First-principles data

crystal; functional; remark; result
YOI/PtO₂ vdW heterojunction; HSE06 with r2SCAN's spin-orbit shift; -; "calculated band gap of PtO₂ 3.43 eV; calculated band gap of YOI 4.44 eV"
CuAu(101) on a BeAl₂O₄(100) (olivine structure) substrate; r2SCAN+rVV10 with HSE06 band edges; -; Schottky barrier to the conduction band 5.46 eV
film of PdTe₂(0001) on cubic HfO₂(111); r2SCAN+rVV10 with HSE06 band edges; this method failed a lab check: a barrier's change between two metals on one substrate; "Schottky barrier to the conduction band 2.36 eV; Schottky barrier to the valence band 3.07 eV"
Al₃Ga electrode on a-HfSiO₄; r2SCAN with HSE06 band edges; "a learned potential made the glass; doubtful"; Schottky barrier to the valence band 4.76 eV